First-principles data

Q: What does r²SCAN give for B7Mg2Rh12 (P-6, #174)?
A: The average Mg Bader charge is 1.64 e, the average Rh Bader charge is -0.34 e and the average B Bader charge is 0.11 e.

Task: estimate the r²SCAN result for NiRh3 (P4/mmm, #123).
Answer: average Ni Bader charge 0.19 e and average Rh Bader charge -0.06 e

Task: estimate the r²SCAN result for Mn5Si2V (R-3m, #166).
Answer: average V Bader charge 0.96 e, average Mn Bader charge -0.03 e and average Si Bader charge -0.41 e

Task: estimate the r²SCAN result for AlN2Ti (P4/mmm, #123).
Answer: average Al Bader charge 2.52 e, average Ti Bader charge 1.87 e and average N Bader charge -2.19 e